First-principles data

At the Stillinger-Weber (force field) level, CdHgSeTe (R3m) (at 1 GPa) shows a lowest ω_opt(Γ) (< 0 if imaginary) of 52.25 cm^-1. At the PBEsol level, MgZnSe2 (R3m) (+1.5% uniaxial strain along [0001]) shows a lowest ω_opt(Γ) (< 0 if imaginary) of 52.65 cm^-1. At the PBEsol level, SrTiO3 (P4mm) (+0.8% biaxial strain in the (001) plane) shows a lowest ω_opt(Γ) (< 0 if imaginary) of -121.6 cm^-1. According to PBE+D3(BJ), ordered Zn0.5Hg0.5I2 (P-4m2) (-2.4% biaxial strain in the (001) plane) has a lowest ω_opt(Γ) (< 0 if imaginary) of 13.93 cm^-1. According to PET-MAD-S 1.6 (machine-learned potential), ordered Sc0.8In0.2N (R-3m) has a lowest ω_opt(Γ) (< 0 if imaginary) of 106.2 cm^-1. According to PBEsol, CsCuO (Cmcm) has a lowest ω_opt(Γ) (< 0 if imaginary) of 36.37 cm^-1. At the SevenNet-0 (machine-learned potential) level, PtPdSi (F-43m) (on the lattice of PtNiSi) shows a lowest ω_opt(Γ) (< 0 if imaginary) of 199.8 cm^-1. At the PBE level, wurtzite InSb shows a lowest ω_opt(Γ) (< 0 if imaginary) of 28.82 cm^-1. According to PBEsol, hexagonal WSi2 (P6222) (-1% biaxial strain in the (11-20) plane) has a lowest ω_opt(Γ) (< 0 if imaginary) of 157.0 cm^-1. According to PET-OMat-S (machine-learned potential), AgCuPdSn (R3m) has a lowest ω_opt(Γ) (< 0 if imaginary) of 37.07 cm^-1. At the PBEsol level, Ag2TaNbO6 (R-3) (on the lattice of Na2TaNbO6) shows a lowest ω_opt(Γ) (< 0 if imaginary) of -86.36 cm^-1, an orientationally averaged electronic relative permittivity εr,∞ of 7.708 and a static refractive index n(0) averaged over directions of 2.776. According to PET-OMat-S (machine-learned potential), Na2VF6 (P-31m) has a lowest ω_opt(Γ) (< 0 if imaginary) of 51.31 cm^-1.